DFT results

oxidation of the Si–Si bond in the silicon cluster model SiH(SiH$_{3}$)$_{2}$-SiH$_{3}$ by HO$_{2}$⁻ in aqueous solution, 1 further explicit water, etchant at 1 mol/L, multistep oxidation / ωB97M-V/C-PCM//B3LYP-D4 (remark: this method missed its lab check; with so few waters the separated reactants lie too high, so the etchant seems too reactive) / ΔG(separated reactants → reactant complex) at 25 °C: 18.1 kJ/mol / G$_{rel}$ (intermediate, scissile bond intact, 25 °C, zero at separated reactants): -9.8 kJ/mol / relative free energy ΔG of transition state 2 (Si–O formation with rupture of Si–Si and O–O) at 25 °C with the separated reactants taken as zero: 11.6 kJ/mol / relative free energy of the product complex (PC) at 25 °C, with the sum of the isolated reactants set to zero: -500.5 kJ/mol
acid hydrolysis of the Si-O bond in Si(OH)$_{3}$-OH by aqueous H$_{3}$O⁺, 1 further explicit water, etchant at 1 mol/L, associative path / ωB97M-V/SMD//B3LYP-D4 (remark: this method missed its lab check; with so few waters the separated reactants lie too high, so the etchant seems too reactive) / ΔG(separated reactants → reactant complex) at 25 °C: 23.1 kJ/mol / free energy of the adduct intermediate relative to the isolated reactants at 25 °C: 55.9 kJ/mol / relative free energy of the product complex (PC) at 25 °C, with the sum of the isolated reactants set to zero: 23.3 kJ/mol
OH⁻-mediated In–N bond scission in the InN model cluster InF$_{2}$(H$_{2}$O)-NHIn(OH)$_{2}$(H$_{2}$O) in water, 3 further explicit waters, etchant at 1 mol/L, hydrolysis / r2SCAN-D4/SMD//B3LYP-D4 (remark: this method missed its lab check; includes the metal's uptake of water; the metal may hold too few waters; forms with a further bridge, which can be much lower, were left out) / ΔG(separated reactants → reactant complex) at 25 °C: -82.2 kJ/mol / ΔG(separated reactants → TS) at 25 °C for In–N rupture: -23.7 kJ/mol / relative free energy of the product complex (PC) at 25 °C, with the sum of the isolated reactants set to zero: -99.4 kJ/mol
aqueous oxidation of the Si-Ge bond of Si(OH)-Ge at a corner of a ten-atom cage cut from silicon and capped with H, as on a (111) face, with Si elsewhere (a cluster model of SiGe) by H2O2, 3 further explicit waters, etchant at 1 mol/L, multistep oxidation / ωB97M-V/C-PCM//B3LYP-D4 (remark: this method missed its lab check) / ΔG(separated reactants → reactant complex) at 25 °C: 28.2 kJ/mol / free-energy difference at 25 °C (first intermediate, an adduct, minus separated reactants): 80.7 kJ/mol / TS2 free energy referenced to the free reactants (H-transfer step, T = 25 °C): 89.5 kJ/mol / relative Gibbs energy of the adduct INT2 (25 °C, separated reactants as zero): 69.7 kJ/mol / Gibbs energy of the third transition state relative to the separated reactants (Ge-O forms, Si-Ge breaks, O-O breaks and 3 H transfers, 25 °C): 89.9 kJ/mol / relative free energy of the product complex (PC) at 25 °C, with the sum of the isolated reactants set to zero: -413.5 kJ/mol
oxidation of the In–N bond in the InN cluster model In(OH)$_{2}$(H$_{2}$O)-NH$_{2}$ by Br$_{2}$ in aqueous solution, 3 further explicit waters, etchant at 1 mol/L, multistep oxidation / r2SCAN-D4/SMD//B3LYP-D4 (remark: this method missed its lab check; includes the metal's uptake of water; the metal may hold too few waters) / ΔG(separated reactants → reactant complex) at 25 °C: 4.5 kJ/mol / ΔG(INT1) relative to the separated reactants, bond intact and no new ligand but water on the metal, 25 °C: -25.9 kJ/mol / Gibbs energy of the third transition state relative to the separated reactants (In-Br forms and In-O breaks, 25 °C): -11.6 kJ/mol / Gibbs energy of the third intermediate relative to the separated reactants (with the bond whole and a new group other than water on the metal after the oxidant has split, 25 °C): -49.4 kJ/mol / free energy of the In–N bond-breaking transition state TS4 relative to the isolated reactants at 25 °C: -24.0 kJ/mol
the aqueous cleavage of the Si-O bond of Si(OH)2F-OSiH3 (a cluster model of SiO2) by water, 1 further explicit water, in pure water, associative path / LC-ωPBE-D3(BJ)/SMD//B3LYP-D4 (remark: this method missed its lab check) / ΔG(separated reactants → reactant complex) at 25 °C: 10.5 kJ/mol / activation free energy from the separated reactants to the first transition state (Si–O bond formation) at 25 °C: 43.1 kJ/mol / free-energy difference at 25 °C (first intermediate, an adduct, minus separated reactants): 38.3 kJ/mol / G(TS2, 2 H transfers) − G(separated reactants) at 25 °C: 80.1 kJ/mol / relative free energy of the product complex (PC) at 25 °C, with the sum of the isolated reactants set to zero: 28.4 kJ/mol
aqueous cleavage of the Si-N bond of Si(OSi(OH)3)(OH)2-NHSiH3 (a cluster model of nitride with silica on it) by HF2⁻ with NH4⁺, 3 further explicit waters, etchant at 1 mol/L, its parts already together, associative path / PBE0-D3(BJ)/SMD//B3LYP-D4 (remark: this method missed its lab check) / ΔG(separated reactants → reactant complex) at 25 °C: 3.0 kJ/mol / activation free energy from the separated reactants to the first transition state (Si–F bond formation) at 25 °C: 40.9 kJ/mol / free energy of the adduct intermediate relative to the isolated reactants at 25 °C: -5.4 kJ/mol / ΔG$_{TS2}$ relative to the free reactants (Si-N breaking, T = 25 °C): -1.3 kJ/mol / relative free energy of the product complex (PC) at 25 °C, with the sum of the isolated reactants set to zero: -45.0 kJ/mol
Zn–S bond cleavage in Zn(OH)(H$_{2}$O)$_{2}$-SH (a cluster model of ZnS) by H$_{3}$PO$_{4}$ in aqueous solution, 3 further explicit waters, etchant at 1 mol/L, a path on which the metal first binds the new group / r2SCAN-D4/SMD//B3LYP-D4 (remark: this method missed its lab check; includes the metal's uptake of water; the metal may hold too few waters) / ΔG(separated reactants → reactant complex) at 25 °C: -46.3 kJ/mol / activation free energy from the separated reactants to the first transition state (Zn–O bond formation) at 25 °C: -31.5 kJ/mol / ΔG of the intermediate vs. separated reactants (bond intact, new ligand other than H2O on the metal, 25 °C): -64.9 kJ/mol / ΔG$_{TS2}$ relative to the free reactants (Zn-S breaking, T = 25 °C): -11.4 kJ/mol / relative free energy of the product complex (PC) at 25 °C, with the sum of the isolated reactants set to zero: -20.7 kJ/mol
Si-H bond of Si(SiH$_{3}$)(OH)$_{2}$-H, a model cluster for silicon, oxidized by aqueous H$_{2}$O$_{2}$ in the presence of NH$_{3}$, 3 further explicit waters, etchant at 1 mol/L, its parts already together, multistep oxidation / LC-ωPBE-D3(BJ)/SMD//B3LYP-D4 (remark: this method missed its lab check) / ΔG(separated reactants → reactant complex) at 25 °C: 25.9 kJ/mol / activation free energy from the separated reactants to the first transition state (Si–O bond formation) at 25 °C: 56.0 kJ/mol / free energy of the adduct intermediate relative to the isolated reactants at 25 °C: 30.6 kJ/mol / G(TS2) − G(separated reactants) for H–O bond making, Si–H and O–O bond breaking and H transfer at 25 °C: 96.7 kJ/mol / relative free energy of the product complex (PC) at 25 °C, with the sum of the isolated reactants set to zero: -425.9 kJ/mol
wet-etch step in which water, helped by NH$_{3}$, breaks the Si-O bond of Si(OH)$_{3}$-OH in aqueous solution, 3 further explicit waters, etchant at 1 mol/L, associative path / ωB97M-V/SMD//B3LYP-D4 (remark: this method missed its lab check) / ΔG(separated reactants → reactant complex) at 25 °C: 22.6 kJ/mol / activation free energy from the separated reactants to the first transition state (Si–O bond formation) at 25 °C: 58.3 kJ/mol / free-energy difference at 25 °C (first intermediate, an adduct, minus separated reactants): 54.4 kJ/mol / relative Gibbs energy of the adduct INT2 (25 °C, separated reactants as zero): 44.4 kJ/mol / G(INT3, adduct) − G(separated reactants) at 25 °C: 54.8 kJ/mol / free energy of the Si–O bond-breaking transition state TS4 relative to the isolated reactants at 25 °C: 59.6 kJ/mol
reaction of the SiGe model cluster SiH$_{3}$-GeH$_{3}$ with HF$_{2}$⁻ and NH$_{4}$⁺ in water that breaks the Si–Ge bond, 3 further explicit waters, etchant at 1 mol/L, its parts already together, associative path / ωB97M-V/C-PCM//B3LYP-D4 (remark: this method missed its lab check) / ΔG(separated reactants → reactant complex) at 25 °C: 37.8 kJ/mol / Gibbs energy change at 25 °C on going from the separated reactants to transition state 1 (Si-F formation accompanied by 2 H transfers): 78.0 kJ/mol / free-energy difference at 25 °C (first intermediate, an adduct, minus separated reactants): 62.7 kJ/mol / Gibbs energy of the 2nd intermediate with respect to the infinitely separated reactants at 25 °C (bond ruptured, new group attached to the centre): 73.7 kJ/mol / ΔG‡ for H transfer via TS3 measured from the separated reactants at 25 °C: 83.7 kJ/mol / relative free energy of the product complex (PC) at 25 °C, with the sum of the isolated reactants set to zero: -53.3 kJ/mol
aqueous reaction in which HF breaks the Ge-Ge bond of the Ge model cluster Ge(GeH$_{3}$)(OH)$_{2}$-GeH$_{3}$, 4 further explicit waters, etchant at 1 mol/L, associative path / ωB97M-V/C-PCM//B3LYP-D4 (remark: this method missed its lab check) / ΔG(separated reactants → reactant complex) at 25 °C: 16.9 kJ/mol / free-energy difference at 25 °C (first intermediate, an adduct, minus separated reactants): 50.1 kJ/mol / free energy of the second transition state (Ge–Ge bond breaking) with respect to the isolated reactants at 25 °C: 135.4 kJ/mol / Gibbs energy of the 2nd intermediate with respect to the infinitely separated reactants at 25 °C (bond ruptured, new group attached to the centre): 139.3 kJ/mol / relative free energy of the product complex (PC) at 25 °C, with the sum of the isolated reactants set to zero: 7.0 kJ/mol
In–O bond cleavage in In(OH)$_{2}$(H$_{2}$O)-OIn(OH)$_{2}$(H$_{2}$O) (a cluster model of In$_{2}$O$_{3}$) by H$_{3}$PO$_{4}$ in aqueous solution, 3 further explicit waters, etchant at 1 mol/L, a path on which the metal first binds the new group / LC-ωPBE-D3(BJ)/SMD//B3LYP-D4 (remark: this method missed its lab check; includes the metal's uptake of water; the metal may hold too few waters; forms with a further bridge, which can be much lower, were left out) / ΔG(separated reactants → reactant complex) at 25 °C: -93.4 kJ/mol / activation free energy from the separated reactants to the first transition state (In–O bond formation) at 25 °C: -82.2 kJ/mol / free-energy difference at 25 °C (first intermediate, with the bond intact and a non-water entering group attached to the metal, minus separated reactants): -124.1 kJ/mol / free energy of the second transition state (In–O bond formation and hydrogen transfer) with respect to the isolated reactants at 25 °C: -103.6 kJ/mol / Gibbs energy of the 2nd intermediate with respect to the infinitely separated reactants at 25 °C (bond retained, new group other than water coordinated to the metal): -113.6 kJ/mol / TS3 free energy vs. free reactants (In-O bond rupture, 25 °C): -74.7 kJ/mol
the aqueous cleavage of the Ge-Si bond of Ge(OH)3-SiH3 (a cluster model of SiGe) by HF with H3O⁺, 3 further explicit waters, etchant at 1 mol/L, its parts already together, associative path / PBE0-D3(BJ)/SMD//B3LYP-D4 (remark: this method missed its lab check) / ΔG(separated reactants → reactant complex) at 25 °C: 7.5 kJ/mol / Gibbs energy change at 25 °C on going from the separated reactants to transition state 1 (Ge-F formation accompanied by 2 H transfers): 37.1 kJ/mol / free energy of the adduct intermediate relative to the isolated reactants at 25 °C: 15.1 kJ/mol / ΔG$_{TS2}$ (Ge-Si breaking + 3 H transfers, T = 25 °C, relative to the free reactants): 188.3 kJ/mol / relative free energy of the product complex (PC) at 25 °C, with the sum of the isolated reactants set to zero: 12.1 kJ/mol
oxidation of the Ge–Si bond in the SiGe cluster model Ge(OH)F$_{2}$-SiH$_{3}$ by H$_{2}$O$_{2}$ in aqueous solution, 3 further explicit waters, etchant at 1 mol/L, multistep oxidation / PBE0-D3(BJ)/SMD//B3LYP-D4 (remark: this method missed its lab check) / ΔG(separated reactants → reactant complex) at 25 °C: 20.1 kJ/mol / Gibbs energy of the first intermediate relative to the separated reactants (with the bond broken and nothing in its place, 25 °C): -17.6 kJ/mol / ΔG(INT2) vs. separated reactants (bond broken, site left vacant, 25 °C): -27.8 kJ/mol / Gibbs energy of the third transition state relative to the separated reactants (Si-O forms, Si-O breaks and 2 H transfers, 25 °C): 31.2 kJ/mol / I3 Gibbs energy relative to the reactant asymptote, bond broken with nothing substituted in its place, 25 °C: -26.3 kJ/mol / ΔG$_{TS4}$ relative to the sum of the isolated reactants (transfer of 2 H, T = 25 °C): -25.7 kJ/mol
aqueous cleavage of the Si-O bond of Si(C(CH3)3)(CH3)2-OSiH3 (a cluster model of a silylated oxide or low-k film) by HF, 3 further explicit waters, etchant at 1 mol/L, direct path with no adduct / ωB97M-V/C-PCM//B3LYP-D4 (remark: this method missed its lab check) / ΔG(separated reactants → reactant complex) at 25 °C: 31.8 kJ/mol / ΔG(25 °C) for separated reactants → TS (Si–O cleavage with Si–F formation and 4 H transfers): 132.3 kJ/mol / relative free energy of the product complex (PC) at 25 °C, with the sum of the isolated reactants set to zero: 19.8 kJ/mol
Si-O hydrolysis step in acidic wet etching of SiO$_{2}$ (modeled by the Si(OH)$_{3}$-OSi(OH)$_{3}$ cluster) with aqueous H$_{3}$O⁺, 6 further explicit waters, etchant at 1 mol/L, associative path / r2SCAN-D4/SMD//B3LYP-D4 (remark: this method missed its lab check; probably too high, as the hydronium must stay beside the bond) / ΔG(separated reactants → reactant complex) at 25 °C: 0.2 kJ/mol / free energy of the adduct intermediate relative to the isolated reactants at 25 °C: 46.9 kJ/mol / ΔG$_{TS2}$ (Si-O breaking + 2 H transfers, T = 25 °C, relative to the free reactants): 68.9 kJ/mol / relative free energy of the product complex (PC) at 25 °C, with the sum of the isolated reactants set to zero: 18.3 kJ/mol
Si–O bond hydrolysis of Si(OH)F$_{2}$-OH in water, 3 further explicit waters, in pure water, associative path / r2SCAN-D4/SMD//B3LYP-D4 (remark: this method missed its lab check) / ΔG(separated reactants → reactant complex) at 25 °C: -1.4 kJ/mol / free-energy difference at 25 °C (first intermediate, an adduct, minus separated reactants): 12.8 kJ/mol / TS2 free energy referenced to the free reactants (H-transfer step, T = 25 °C): 17.1 kJ/mol / relative Gibbs energy of the adduct INT2 (25 °C, separated reactants as zero): 18.1 kJ/mol / ΔG‡ for H transfer via TS3 measured from the separated reactants at 25 °C: 16.9 kJ/mol / G(INT3, adduct) − G(separated reactants) at 25 °C: 13.5 kJ/mol
the aqueous cleavage of the Ge-H bond of GeH(SiH3)2-H (a cluster model of SiGe) by HF with H3O⁺, 3 further explicit waters, etchant at 1 mol/L, its parts already together, direct path with no adduct / r2SCAN-D4/SMD//B3LYP-D4 (remark: this method missed its lab check) / ΔG(separated reactants → reactant complex) at 25 °C: 35.8 kJ/mol / ΔG‡ vs. separated reactants (Ge–F formation, Ge–H cleavage, 3 H transfers, 25 °C): 125.5 kJ/mol / relative free energy of the product complex (PC) at 25 °C, with the sum of the isolated reactants set to zero: 24.0 kJ/mol
HF$_{2}$⁻-mediated Ti–O bond scission in the TiO$_{2}$ model cluster Ti(OH)$_{3}$-OTi(OH)$_{3}$ in water, no further explicit waters, etchant at 1 mol/L, a path on which the metal first binds the new group / PBE0-D3(BJ)/SMD//B3LYP-D4 (remark: this method missed its lab check; includes the metal's uptake of water; the metal may hold too few waters; with so few waters the separated reactants lie too high, so the etchant seems too reactive; forms with a further bridge, which can be much lower, were left out) / ΔG(separated reactants → reactant complex) at 25 °C: -14.5 kJ/mol / first transition-state free energy with respect to infinitely separated reactants (titanium–fluorine bond formation and hydrogen transfer, 25 °C): 1.4 kJ/mol / free-energy difference at 25 °C (first intermediate, with the bond intact and a non-water entering group attached to the metal, minus separated reactants): -32.9 kJ/mol / ΔG(separated reactants → transition state 2) for forming the Ti–F bond at 25 °C: -15.6 kJ/mol / Gibbs energy of the 2nd intermediate with respect to the infinitely separated reactants at 25 °C (bond retained, new group other than water coordinated to the metal): -58.6 kJ/mol / TS3 free energy vs. free reactants (Ti-O bond rupture, 25 °C): -6.8 kJ/mol
Cd-S bond-breaking step in wet etching of CdS (modeled by the Cd(OH)(H$_{2}$O)$_{2}$-SH cluster) by liquid water, 3 further explicit waters, in pure water, hydrolysis / ωB97M-V/SMD//B3LYP-D4 (remark: this method missed its lab check; includes the metal's uptake of water; the metal may hold too few waters) / ΔG(separated reactants → reactant complex) at 25 °C: -4.8 kJ/mol / ΔG(separated reactants → TS) at 25 °C for Cd–S rupture: 58.6 kJ/mol / relative free energy of the product complex (PC) at 25 °C, with the sum of the isolated reactants set to zero: 57.2 kJ/mol
the aqueous cleavage of the In-P bond of In(OH)2(H2O)-PH2 (a cluster model of InP) by OH⁻, 6 further explicit waters, etchant at 1 mol/L, hydrolysis / r2SCAN-D4/SMD//B3LYP-D4 (remark: this method missed its lab check; includes the metal's uptake of water; the metal may hold too few waters) / ΔG(separated reactants → reactant complex) at 25 °C: -52.5 kJ/mol / relative free energy of transition state 1 from the separated reactants, In–P dissociation, 25 °C: 45.2 kJ/mol / ΔG$_{INT}$ relative to infinitely separated reactants (bond cleaved, no new group besides water bound to the metal), 25 °C: 30.8 kJ/mol / TS2 free energy referenced to the free reactants (H-transfer step, T = 25 °C): 26.2 kJ/mol / relative free energy of the product complex (PC) at 25 °C, with the sum of the isolated reactants set to zero: -14.4 kJ/mol
aqueous-phase reaction of OH⁻ with SiH$_{2}$(SiH$_{3}$)-SiH$_{3}$ (Si cluster model) that breaks the Si-Si bond, no further explicit waters, etchant at 1 mol/L, associative path / LC-ωPBE-D3(BJ)/SMD//B3LYP-D4 (remark: this method missed its lab check; with so few waters the separated reactants lie too high, so the etchant seems too reactive) / ΔG(separated reactants → reactant complex) at 25 °C: 16.6 kJ/mol / activation free energy from the separated reactants to the first transition state (Si–O bond formation) at 25 °C: 33.7 kJ/mol / free-energy difference at 25 °C (first intermediate, an adduct, minus separated reactants): -7.4 kJ/mol / Gibbs energy of the 2nd intermediate with respect to the infinitely separated reactants at 25 °C (bond ruptured, new group attached to the centre): -6.8 kJ/mol / ΔG‡ for H transfer via TS3 measured from the separated reactants at 25 °C: 0.5 kJ/mol / relative free energy of the product complex (PC) at 25 °C, with the sum of the isolated reactants set to zero: -77.1 kJ/mol
Si(OSiH$_{3}$)$_{3}$-H cluster (model of silicon's native oxide) with its Si-H bond oxidized by Br$_{2}$ in water, 3 further explicit waters, etchant at 1 mol/L, one-step oxidation / ωB97M-V/C-PCM//B3LYP-D4 (remark: this method missed its lab check) / ΔG(separated reactants → reactant complex) at 25 °C: 37.9 kJ/mol / Gibbs energy of the transition state relative to the separated reactants (Si-O forms, H-Br forms, Si-H breaks and Br-Br breaks, 25 °C): 67.1 kJ/mol / relative free energy of the product complex (PC) at 25 °C, with the sum of the isolated reactants set to zero: -223.9 kJ/mol
aqueous oxidation of the Ge-Si bond of Ge(OH)-Si at a corner of a ten-atom cage cut from silicon and capped with H, as on a (111) face, with Si elsewhere (a cluster model of SiGe) by peracetic acid, 3 further explicit waters, etchant at 1 mol/L, multistep oxidation / ωB97M-V/C-PCM//B3LYP-D4 (remark: this method missed its lab check) / ΔG(separated reactants → reactant complex) at 25 °C: 21.7 kJ/mol / activation free energy from the separated reactants to the first transition state (Si–O bond formation) at 25 °C: 81.3 kJ/mol / G$_{rel}$ (intermediate, scissile bond intact, 25 °C, zero at separated reactants): 53.5 kJ/mol / Gibbs energy of the second transition state relative to the separated reactants (Ge-O forms, Ge-Si breaks and O-O breaks, 25 °C): 75.4 kJ/mol / relative free energy of the product complex (PC) at 25 °C, with the sum of the isolated reactants set to zero: -407.2 kJ/mol
oxidation of the Ga–P bond in the GaP cluster model Ga(OH)$_{2}$(H$_{2}$O)-PH$_{2}$ by H$_{2}$O$_{2}$ in aqueous solution, 2 further explicit waters, etchant at 1 mol/L, multistep oxidation / ωB97M-V/SMD//B3LYP-D4 (remark: this method missed its lab check; includes the metal's uptake of water; the metal may hold too few waters) / ΔG(separated reactants → reactant complex) at 25 °C: -2.8 kJ/mol / Gibbs energy change at 25 °C on going from the separated reactants to transition state 1 (Ga-O formation accompanied by 2 H transfers): 45.8 kJ/mol / free-energy difference at 25 °C (first intermediate, with the bond intact and a non-water entering group attached to the metal, minus separated reactants): 3.1 kJ/mol / G(TS2, 2 H transfers) − G(separated reactants) at 25 °C: 71.4 kJ/mol / Gibbs energy of the 2nd intermediate with respect to the infinitely separated reactants at 25 °C (bond retained, new group other than water coordinated to the metal): 18.8 kJ/mol / relative free energy of the product complex (PC) at 25 °C, with the sum of the isolated reactants set to zero: -344.7 kJ/mol
aqueous SiF$_{3}$-C(SiH$_{3}$)$_{3}$ + HF reaction (Si-C cleavage, SiC or SiCO cluster model), 3 further explicit waters, etchant at 1 mol/L, associative path / ωB97M-V/C-PCM//B3LYP-D4 (remark: this method missed its lab check) / ΔG(separated reactants → reactant complex) at 25 °C: 38.5 kJ/mol / first transition-state free energy with respect to infinitely separated reactants (silicon–fluorine bond formation and hydrogen transfer, 25 °C): 43.1 kJ/mol / free energy of the adduct intermediate relative to the isolated reactants at 25 °C: 25.7 kJ/mol / relative free energy of TS2 at 25 °C (Si-C cleavage and H transfer, separated reactants taken as zero): 143.7 kJ/mol / relative free energy of the product complex (PC) at 25 °C, with the sum of the isolated reactants set to zero: -43.9 kJ/mol
the aqueous cleavage of the Sc-N bond of Sc(OH)2(H2O)-NHSc(OH)2(H2O) (a cluster model of ScN) by acid hydrolysis with H3O⁺, 3 further explicit waters, etchant at 1 mol/L, hydrolysis / LC-ωPBE-D3(BJ)/SMD//B3LYP-D4 (remark: this method missed its lab check; includes the metal's uptake of water; the metal may hold too few waters; forms with a further bridge, which can be much lower, were left out) / ΔG(separated reactants → reactant complex) at 25 °C: -115.2 kJ/mol / Gibbs energy of the transition state relative to the separated reactants (Sc-N breaks and 2 H transfers, 25 °C): -61.5 kJ/mol / relative free energy of the product complex (PC) at 25 °C, with the sum of the isolated reactants set to zero: -167.9 kJ/mol
the aqueous cleavage of the Si-Ge bond of SiH(OH)2-GeH3 (a cluster model of SiGe) by HF2⁻ with NH4⁺, 3 further explicit waters, etchant at 1 mol/L, its parts already together, associative path / ωB97M-V/C-PCM//B3LYP-D4 (remark: this method missed its lab check) / ΔG(separated reactants → reactant complex) at 25 °C: 15.0 kJ/mol / activation free energy from the separated reactants to the first transition state (Si–F bond formation) at 25 °C: 60.6 kJ/mol / free-energy difference at 25 °C (first intermediate, an adduct, minus separated reactants): 29.6 kJ/mol / ΔG$_{TS2}$ relative to the free reactants (Si-Ge breaking, T = 25 °C): 53.7 kJ/mol / Gibbs energy of the 2nd intermediate with respect to the infinitely separated reactants at 25 °C (bond ruptured, new group attached to the centre): 23.8 kJ/mol / relative free energy of the product complex (PC) at 25 °C, with the sum of the isolated reactants set to zero: -92.9 kJ/mol
aqueous cleavage of the In-O bond of In(OH)2(H2O)-OGa(OH)2(H2O) (a cluster model of an oxide of In, Ga, Zn or Sn, such as IGZO or ITO) by oxalic acid, 3 further explicit waters, etchant at 1 mol/L, a path on which the metal first binds the new group / LC-ωPBE-D3(BJ)/SMD//B3LYP-D4 (remark: this method missed its lab check; includes the metal's uptake of water; the metal may hold too few waters; forms with a further bridge, which can be much lower, were left out) / ΔG(separated reactants → reactant complex) at 25 °C: -68.6 kJ/mol / first transition-state free energy with respect to infinitely separated reactants (indium–oxygen bond formation and hydrogen transfer, 25 °C): -16.4 kJ/mol / free-energy difference at 25 °C (first intermediate, with the bond intact and a non-water entering group attached to the metal, minus separated reactants): -94.5 kJ/mol / ΔG(separated reactants → transition state 2) for forming the In–O bond at 25 °C: -56.2 kJ/mol / TS3 free energy vs. free reactants (In-O bond rupture, 25 °C): -57.4 kJ/mol
Si(OH)$_{3}$-F + H$_{3}$O⁺(aq) (acid hydrolysis, Si–F cleavage), no further explicit waters, etchant at 1 mol/L, associative path / LC-ωPBE-D3(BJ)/SMD//B3LYP-D4 (remark: this method missed its lab check; with so few waters the separated reactants lie too high, so the etchant seems too reactive) / ΔG(separated reactants → reactant complex) at 25 °C: 3.6 kJ/mol / first transition-state free energy with respect to infinitely separated reactants (silicon–oxygen bond formation and hydrogen transfer, 25 °C): 54.0 kJ/mol / free energy of the adduct intermediate relative to the isolated reactants at 25 °C: 28.8 kJ/mol / free-energy change from the separated reactants to the second transition state (Si–F bond scission accompanied by hydrogen transfer) at 25 °C: 136.3 kJ/mol / relative free energy of the product complex (PC) at 25 °C, with the sum of the isolated reactants set to zero: 81.4 kJ/mol
Ga–O bond cleavage in Ga(OH)$_{2}$(H$_{2}$O)-OGa(OH)$_{2}$(H$_{2}$O) (a cluster model of Ga$_{2}$O$_{3}$) by HF together with H$_{3}$O⁺ in aqueous solution, 3 further explicit waters, etchant at 1 mol/L, its parts already together, a path on which the metal first binds the new group / LC-ωPBE-D3(BJ)/SMD//B3LYP-D4 (remark: this method missed its lab check; includes the metal's uptake of water; the metal may hold too few waters; forms with a further bridge, which can be much lower, were left out) / ΔG(separated reactants → reactant complex) at 25 °C: -45.0 kJ/mol / activation free energy from the separated reactants to the first transition state (Ga–F bond formation) at 25 °C: -25.1 kJ/mol / relative free energy of the product complex (PC) at 25 °C, with the sum of the isolated reactants set to zero: -57.9 kJ/mol